Calculated properties

the gas-phase dissociation GaMe(iPr) → Ga(iPr) + CH3 | B2GP-PLYP-D3(BJ)//ωB97X-D3(BJ) (remark: not checked against measurements) | bond dissociation energy (BDE) at 0 K 1.42 eV
the gas-phase dissociation Pd(allyl) → Pd + allyl | ωB97M-V//ωB97X-D3(BJ) (remark: not checked against measurements) | bond dissociation energy (BDE) at 0 K 1.46 eV
the gas-phase dissociation AlCl(OH)2 → AlCl(OH) + OH | PBE0-D3(BJ)//ωB97X-D3(BJ) (remark: not checked against measurements) | bond dissociation energy (BDE) at 0 K 5.22 eV
S(O)H2 → H2S + O (gas phase) | PBE0-D3(BJ)//ωB97X-D3(BJ) (remark: not checked against measurements) | bond dissociation energy (BDE) at 0 K 2.79 eV
IrOBr → IrO + Br (gas phase) | PBE0-D3(BJ)//ωB97X-D3(BJ) (remark: not checked against measurements; a ground state's spin is unsure) | bond dissociation energy (BDE) at 0 K 3.43 eV
gas-phase dissociation InH3(NHMe2) → InH3 + HNMe2 | CCSD(T)//ωB97X-D3(BJ) (remark: not checked against measurements) | bond dissociation energy (BDE) at 0 K 0.95 eV
HOCl → OH + Cl (gas phase) | PBE0-D3(BJ)//ωB97X-D3(BJ) (remark: not checked against measurements) | bond dissociation energy (BDE) at 0 K 2.31 eV
the gas-phase dissociation SiMe3(dmp) → SiMe3 + dmp, dmp: 3-dimethylaminopropyl | ωB97M-V//ωB97X-D3(BJ) (remark: not checked against measurements) | bond dissociation energy (BDE) at 0 K 3.90 eV
gas-phase dissociation AlMe2(OH) → AlMe2 + OH | CCSD(T)//ωB97X-D3(BJ) (remark: not checked against measurements) | bond dissociation energy (BDE) at 0 K 5.66 eV
unimolecular gas-phase decomposition of AsCl2(NCO) to AsCl2 + NCO | B2GP-PLYP-D3(BJ)//ωB97X-D3(BJ) (remark: not checked against measurements) | bond dissociation energy (BDE) at 0 K 3.35 eV
CoFCl2 → CoFCl + Cl (gas phase) | CCSD(T)//ωB97X-D3(BJ) (remark: not checked against measurements) | bond dissociation energy (BDE) at 0 K 2.00 eV
dissociation of gaseous SiCl into Si and Cl atoms | B2GP-PLYP-D3(BJ)//ωB97X-D3(BJ) (remark: not checked against measurements) | bond dissociation energy (BDE) at 0 K 4.33 eV
gas-phase dissociation MoMeF5 → MoF5 + CH3 | ωB97M-V//ωB97X-D3(BJ) (remark: not checked against measurements) | bond dissociation energy (BDE) at 0 K 0.97 eV
gas-phase dissociation AlMe2(NEtMe) → AlMe2 + NEtMe | r²SCAN-D4//ωB97X-D3(BJ) (remark: not checked against measurements) | bond dissociation energy (BDE) at 0 K 3.74 eV
the gas-phase dissociation InH2(OSiMe3) → InH2 + OSiMe3 | PBE0-D3(BJ)//ωB97X-D3(BJ) (remark: not checked against measurements) | bond dissociation energy (BDE) at 0 K 3.94 eV
dissociation of gaseous AsH into As and H atoms | B2GP-PLYP-D3(BJ)//ωB97X-D3(BJ) (remark: not checked against measurements) | bond dissociation energy (BDE) at 0 K 2.68 eV
gas-phase dissociation HfCl4(NCMe) → HfCl4 + MeCN, NCMe: acetonitrile | r²SCAN-D4//ωB97X-D3(BJ) (remark: not checked against measurements) | bond dissociation energy (BDE) at 0 K 0.73 eV
the gas-phase dissociation SiH2I2 → SiHI2 + H | PBE0-D3(BJ)//ωB97X-D3(BJ) (remark: not checked against measurements) | bond dissociation energy (BDE) at 0 K 3.47 eV
gas-phase dissociation iPrCp → C5H4 (SMILES [C]1C=CC=C1) + iPr, parent molecule: isopropylcyclopentadienyl radical | PBE0-D3(BJ)//ωB97X-D3(BJ) (remark: not checked against measurements) | bond dissociation energy (BDE) at 0 K 4.21 eV
gas-phase dissociation BCl(OEt) → B(OEt) + Cl | B2GP-PLYP-D3(BJ)//ωB97X-D3(BJ) (remark: not checked against measurements) | bond dissociation energy (BDE) at 0 K 3.18 eV
the gas-phase dissociation Zr(OH) → Zr + OH | B2GP-PLYP-D3(BJ)//ωB97X-D3(BJ) (remark: not checked against measurements; spin-contaminated; an atom's spin-orbit lowering may be too small) | bond dissociation energy (BDE) at 0 K 5.16 eV
gas-phase dissociation InMe(dmae) → InMe + dmae, dmae: 2-dimethylaminoethoxo | r²SCAN-D4//ωB97X-D3(BJ) (remark: not checked against measurements) | bond dissociation energy (BDE) at 0 K 2.25 eV
gas-phase dissociation SiH3(CH2SiMe3) → SiH3 + CH2SiMe3 | PBE0-D3(BJ)//ωB97X-D3(BJ) (remark: not checked against measurements) | bond dissociation energy (BDE) at 0 K 3.63 eV
gas-phase dissociation tBuNHNH2 → CH3C(CH2)(CH3)NHNH2 + H, parent molecule: tert-butylhydrazine | r²SCAN-D4//ωB97X-D3(BJ) (remark: not checked against measurements) | bond dissociation energy (BDE) at 0 K 4.07 eV